In experiments on Y (P63/mmc), the density is 4.47 g/cm³ (hcp, 293 K) and a = 3.648, c = 5.732 Å (hcp). According to PBEsol, hcp yttrium has a ρ$_{calc}$ of 4.706 g/cm³, a ⟨d$_{NN}$⟩ of 3.485 Å, a unit-cell edge length a of 3.598 Å, a unit cell dimension c of 5.598 Å and a mean distance d$_{avg}$ of the 12 nearest atoms from the Y site of 3.542 Å.

Experimentally, ZnS (F-43m) has a density of 4.09 g/cm³ (β, 300 K) and a = 5.42 Å (β). At the PBEsol level, sphalerite (zinc(II) sulfide) shows a ρ$_{calc}$ of 4.224 g/cm³, a ⟨d$_{NN}$⟩ of 2.317 Å, a unit-cell edge length a of 5.351 Å and a mean distance d$_{avg}$ of the 4 nearest atoms from the S site of 2.317 Å.

According to r²SCAN, YSc$_2$GaN$_4$ (space group No. 65) has a ρ$_{calc}$ of 5.366 g/cm³, a ⟨d$_{NN}$⟩ of 2.231 Å, a unit-cell edge length a of 6.338 Å, a b-axis length of 9.278 Å, a unit cell dimension c of 3.205 Å and a mean distance d$_{avg}$ of the 6 nearest atoms from the Ga site of 2.214 Å.

When HfP2 (Pnma) is measured, the density is 8.165 g/cm³ (X-ray). At the r²SCAN level, HfP2 (space group P6/mmm) shows a ρ$_{calc}$ of 8.372 g/cm³, a ⟨d$_{NN}$⟩ of 2.531 Å, a unit-cell edge length a of 4.083 Å, a unit cell dimension c of 3.303 Å and a mean distance d$_{avg}$ of the 3 nearest atoms from the P site of 2.357 Å.

At the PBEsol level, TaVMoP$_3$ (space group No. 156) shows a ρ$_{calc}$ of 8.208 g/cm³, a ⟨d$_{NN}$⟩ of 2.418 Å, a unit-cell edge length a of 3.201 Å, a unit cell dimension c of 9.595 Å and a mean distance d$_{avg}$ of the 6 nearest atoms from the V site of 2.378 Å.

Measurements on BP (F-43m) find a density of 2.97 g/cm³ (sphalerite, theoretical (X-ray) density) and a = 4.538 Å. According to PBEsol, zinc-blende boron phosphide (space group No. 216) has a ρ$_{calc}$ of 3.003 g/cm³, a ⟨d$_{NN}$⟩ of 1.958 Å, a unit-cell edge length a of 4.521 Å and a mean distance d$_{avg}$ of the 4 nearest atoms from the B site of 1.958 Å.

According to PBEsol, ordered Sn$_{0.75}$Si$_{0.25}$O$_2$ (space group No. 71) has a ρ$_{calc}$ of 6.397 g/cm³, a ⟨d$_{NN}$⟩ of 1.905 Å, a unit-cell edge length a of 6.168 Å, a b-axis length of 6.558 Å, a unit cell dimension c of 6.574 Å and a mean Sn–neighbor distance (6 nearest neighbors) of 2.059 Å.

According to PBEsol, Ga3BAs4 (space group P-43m) has a ρ$_{calc}$ of 5.292 g/cm³, a ⟨d$_{NN}$⟩ of 2.261 Å, a unit-cell edge length a of 5.463 Å, a mean Ga–neighbor distance (4 nearest neighbors) of 2.446 Å and a mean B–neighbor distance (4 nearest neighbors) of 2.150 Å.

At the PBEsol level, Al$_2$NP (space group No. 115) shows a ρ$_{calc}$ of 2.783 g/cm³, a ⟨d$_{NN}$⟩ of 2.058 Å, a unit-cell edge length a of 3.476 Å, a unit cell dimension c of 4.885 Å and a mean distance d$_{avg}$ of the 4 nearest atoms from the Al site of 2.136 Å.

According to PBEsol, WGeTi (space group No. 107) has a ρ$_{calc}$ of 11.10 g/cm³, a ⟨d$_{NN}$⟩ of 2.706 Å, a unit-cell edge length a of 3.296 Å, a unit cell dimension c of 8.383 Å and a mean distance d$_{avg}$ of the 10 nearest atoms from the Ti site of 2.736 Å.

At the PBEsol level, CsBi (space group No. 123) shows a ρ$_{calc}$ of 7.467 g/cm³, a ⟨d$_{NN}$⟩ of 3.528 Å, a unit-cell edge length a of 3.528 Å, a unit cell dimension c of 6.107 Å and a mean distance d$_{avg}$ of the 12 nearest atoms from the Cs site of 3.805 Å.

At the PBEsol level, B3N2Sb (space group I-4m2) shows a ρ$_{calc}$ of 5.176 g/cm³, a ⟨d$_{NN}$⟩ of 1.750 Å, a unit-cell edge length a of 2.642 Å, a unit cell dimension c of 16.75 Å and a mean distance d$_{avg}$ of the 4 nearest atoms from the Sb site of 2.642 Å.